## La2Pt4SbAs3 in P-4m2, tetragonal
DFT (r2SCAN) results
σ_abs/V for a small spherical nanoparticle in water at λ = 400–700 nm: 16 μm²/μm³
σ_abs/V for a small spherical nanoparticle in water at λ = 700–1350 nm: 7.5 μm²/μm³

## La3Ir4P4 in Immm, orthorhombic
DFT (r2SCAN) results
σ_abs/V for a small spherical nanoparticle in water at λ = 400–700 nm: 10 μm²/μm³
σ_abs/V for a small spherical nanoparticle in water at λ = 700–1350 nm: 4.6 μm²/μm³

## La5AgGa4 in P4/mmm, tetragonal
DFT (r2SCAN) results
σ_abs/V for a small spherical nanoparticle in water at λ = 400–700 nm: 18 μm²/μm³
σ_abs/V for a small spherical nanoparticle in water at λ = 700–1350 nm: 3.8 μm²/μm³

## TiTaAuC in R3m
DFT (r2SCAN) results
σ_abs/V for a small spherical nanoparticle in water at λ = 400–700 nm: 15 μm²/μm³
σ_abs/V for a small spherical nanoparticle in water at λ = 700–1350 nm: 4.4 μm²/μm³

## Ta2RhB2 in P4/mbm
DFT (r2SCAN) results
σ_abs/V for a small spherical nanoparticle in water at λ = 400–700 nm: 11 μm²/μm³
σ_abs/V for a small spherical nanoparticle in water at λ = 700–1350 nm: 5.0 μm²/μm³

## Mg3ZnGa in P1, triclinic
DFT (r2SCAN) results
σ_abs/V for a small spherical nanoparticle in water at λ = 400–700 nm: 6.9 μm²/μm³
σ_abs/V for a small spherical nanoparticle in water at λ = 700–1350 nm: 1.8 μm²/μm³

## WNiPt2 in Pmmm, orthorhombic
DFT (r2SCAN) results
σ_abs/V for a small spherical nanoparticle in water at λ = 400–700 nm: 8.6 μm²/μm³
σ_abs/V for a small spherical nanoparticle in water at λ = 700–1350 nm: 3.3 μm²/μm³

## Sc2GaSn in P21/m, monoclinic
DFT (r2SCAN) results
σ_abs/V for a small spherical nanoparticle in water at λ = 400–700 nm: 16 μm²/μm³
σ_abs/V for a small spherical nanoparticle in water at λ = 700–1350 nm: 7.7 μm²/μm³